VNi6Cu2 [No. 189] by r2SCAN meta-GGA => DOS(EF) 0.65 per eV per atom
Ti6BTe2 [No. 189] by r2SCAN meta-GGA => DOS(EF) 1.08 per eV per atom
V6Au [No. 148] by r2SCAN meta-GGA => DOS(EF) 0.84 per eV per atom
Sc2AuSe [Cmcm] by r2SCAN meta-GGA => DOS(EF) 0.46 per eV per atom
Zr5Si4 [P41212] by r2SCAN meta-GGA => DOS(EF) 0.52 per eV per atom
YMgZn3 [No. 63] by r2SCAN meta-GGA => DOS(EF) 0.46 per eV per atom
Pd4GaAs [No. 62] by r2SCAN meta-GGA => DOS(EF) 0.22 per eV per atom
Mo2MnGaN [No. 123] by r2SCAN meta-GGA => DOS(EF) 0.52 per eV per atom
Mg5Rh2 [No. 194] by r2SCAN meta-GGA => DOS(EF) 0.34 per eV per atom
Zr3Al3C [Fd-3m] by r2SCAN meta-GGA => DOS(EF) 0.76 per eV per atom
La2Ni2Ga [No. 15] by r2SCAN meta-GGA => DOS(EF) 0.68 per eV per atom
YRhAl [P-62m] by r2SCAN meta-GGA => DOS(EF) 0.64 per eV per atom
Ca2Ag3Zn [Fmmm] by r2SCAN meta-GGA => DOS(EF) 0.48 per eV per atom
NpZn3P3 [P63/mmc] by r2SCAN meta-GGA => DOS(EF) 0.066 per eV per atom
δ-Sb2Te by r2SCAN+rVV10 => DOS(EF) 0.050 per eV per atom
Ag4Zn2Ga5 [No. 12] by r2SCAN meta-GGA => DOS(EF) 0.28 per eV per atom